Calculated properties

* α-GeTe in R3m, at 4.5 GPa: PBEsol lowest optical phonon at the zone centre (negative if imaginary) 66.45 cm⁻¹
* Hf2Mn3CuBi3 in P63/mcm: PBE largest spin moment on one atom 3.480 μB